{"compound": "trigonal HgCdSTe", "space_group": "P3m1, trigonal", "system": "(11-20) face, slab thickness = 4.4 Å", "method": "RPBE", "ionization energy [eV]": 5.40}
{"compound": "monoclinic Mo4S3Te5", "space_group": "Pm, monoclinic", "system": "two-dimensional (2D) nanosheet, 1 ML", "method": "DFT (LDA)", "remark": "doubtful", "work function [eV]": 4.57}
{"compound": "γ-AgI", "method": "MACE-MPA-0 (machine-learned potential)", "bulk modulus [GPa]": 25, "lab value": "bulk modulus 24.3 GPa (zincblende)"}
{"compound": "YSi2TaO8", "space_group": "I-4m2", "system": "neutral Si vacancy (site 2 of 2), 36-atom cell", "method": "DFT-PBE", "calculated widest gap near the Fermi level [eV]": 2.069, "calculated gap between filled and empty levels [eV]": 2.069}
{"compound": "tetragonal HfTiNbN3 (hafnium titanium niobium nitride)", "space_group": "I4mm, tetragonal", "method": "DFT-PBEsol", "lattice constant a [Å]": 3.095, "lattice constant c [Å]": 13.18, "density [g/cm³]": 9.510, "mean distance to the nearest neighbour [Å]": 2.124, "shortest distance between two atoms [Å]": 2.095}
{"compound": "monoclinic Sn2Si5Ge7", "space_group": "Cm, monoclinic", "system": "Al atom occupying a Si lattice site (Al_{Si}) (site 3 of 5), 1 of 15 replaced", "method": "DFT-r2SCAN", "lattice constant a [Å]": 6.975, "lattice constant b [Å]": 4.025, "lattice constant c [Å]": 23.40, "mean distance from the doped site to its 4 nearest neighbours [Å]": 2.472, "change in volume per atom [%]": 0.288}
{"compound": "monoclinic intermetallic Ni3Cu2Ag3Sn4", "space_group": "P2/m, monoclinic", "method": "DFT-PBE", "density [g/cm³]": 8.613, "mean distance to the nearest neighbour [Å]": 2.610, "lattice constant a [Å]": 6.830, "lattice constant b [Å]": 4.084, "lattice constant c [Å]": 7.805, "β of the conventional cell [°]": 102.7}
{"compound": "rhombohedral Zn2Li2PAs", "space_group": "R3m, rhombohedral", "system": "(11-20) face, slab thickness = 8.3 Å", "method": "DFT-PBE", "mean distance to the nearest neighbour [Å]": 2.453, "distance between the film's outermost nuclei [Å]": 6.608, "shortest distance between two atoms [Å]": 2.364}